| formula | case | theory | remark | result |
|---|---|---|---|---|
| a parallel bilayer of WS2 in AbA BcB stacking | sites lettered from the bottom, anions in capitals | r²SCAN+rVV10 | not checked against measurements | splitting between the two highest valence bands at K 59 meV; site-averaged interlayer electrostatic potential difference φ$_{upper}$ − φ$_{lower}$ -52.5 mV; 2D electron density lost by the bottom layer to the top layer 1.63 ×10¹² cm⁻² |
| polar AbA BcB configuration of parallel bilayer MoS$_{2}$ | under +2% biaxial strain, stacking listed bottom to top, anions in uppercase | rev-vdW-DF2 with spin-orbit coupling | not checked against measurements | splitting between the two highest valence bands at K 75 meV; site-averaged interlayer electrostatic potential difference φ$_{upper}$ − φ$_{lower}$ -67.9 mV |
| polar AbA BcB configuration of parallel bilayer MoSe$_{2}$ | vertical pressure P$_{z}$ = 2 GPa, site labels in bottom-up order, uppercase anions | rev-vdW-DF2 with spin-orbit coupling | not checked against measurements | splitting between the two highest valence bands at K 90 meV; site-averaged interlayer electrostatic potential difference φ$_{upper}$ − φ$_{lower}$ -75.2 mV |
| AbA-BcB-stacked parallel H-MoTe$_{2}$ bilayer | vertical pressure P$_{z}$ = 1 GPa, site labels in bottom-up order, uppercase anions | HSE06 on r²SCAN+rVV10 geometries | not checked against measurements | splitting between the two highest valence bands at K 81 meV; site-averaged interlayer electrostatic potential difference φ$_{upper}$ − φ$_{lower}$ -65.2 mV |